DFT results

PBEsol gives the (010) surface of PdAg4Sn in C2/m (8.5 Å film) a density of states within about 0.2 eV of the Fermi level of 0.316 states/eV per atom.
PBEsol+DMFT predicts that Sn incorporated on the Si sublattice (9-fold site) in hexagonal BaRh6Si4 in P-6m2, no. 187 (Sn doping level: 25%) has a largest lasting moment of a d shell in the paramagnet of 0.046 μB and a largest instantaneous moment of a d shell of 1.165 μB.
PET-OMAD-S+D3(BJ) (machine-learned potential) gives monoclinic In2AlGa5Te4S4 in Cm, no. 8 a shear modulus (Hill average) of 19.28 GPa, a Young's modulus (Hill average) of 49.28 GPa, a highest zone-centre vibration of the computed cell of 366.5 cm⁻¹, an energy of mixing from InGa3Te2S2 and InAl3Te2S2 in the P3m1 structure of -13.99 meV/atom and a Poisson's ratio (Hill average) of 0.278.
PBEsol gives Mn4PSbAs2 in Cm a computed band gap of 0.00 eV.
vdW-DF3-opt1 gives the (010) surface of HgZn4S2Te3 in Cm (8.3 Å film) an electron affinity of 4.04 eV.
MACE-MPA-0 (machine-learned potential) gives a neutral vacant Ir site (site 1 of 4) in tetragonal ScTi2Ir9 in P4/mmm, no. 123 (48-atom supercell, elemental reference states) a formation energy of 2.24 eV.
r2SCAN+rVV10 gives rhombohedral Co3PtAl4 in R3, no. 146 a magnetic moment of 0.30 μB per atom.
r²SCAN predicts that a 2D sheet of molybdenum ditelluride (MoTe2) has an ionization energy of 5.05 eV.
r2SCAN+SOC predicts that Te incorporated on the Se sublattice in NaCl-type scandium monoselenide (1/16 substitution) has a substitution energy of 1.29 eV.
r²SCAN gives the (110) surface of FeCo4Al5 in P4/mmm (8.0 Å film) a magnetic moment of 0.41 μB per atom.
PBEsol gives a neutral vacant Zn site (site 2 of 2) in monoclinic CaAu6Zn6 in C2/m, no. 12 (periodic cell with 26 atoms) a density of states within about 0.4 eV of the Fermi level of 0.302 states/eV per atom.
LDA predicts that the (0 0 1) surface plane of orthorhombic AgSn2Bi in Cmcm, no. 63 (8.5 Å slab) (remark: doubtful) has a work function of 4.48 eV.
r²SCAN gives monoclinic Sr2Mg2SiSn in P21/m, no. 11 a mean distance from Si to its 4 nearest neighbours of 2.826 Å.
SevenNet-l3i5 (machine-learned potential) predicts that cubic W3Cr in Fm-3m, no. 225 has a bulk modulus of 313 GPa.
r2SCAN+D3(BJ) predicts that Ga incorporated on the Sn sublattice in monoclinic SnGe3O8 in P2/m, no. 10 (1/4 substitution) has a substitution energy of 0.99 eV.
PBEsol gives the (1 1 0) surface plane of tetragonal MnFe3PtNi3 in P4mm, no. 99 (9.2 Å slab) a work function of 4.72 eV.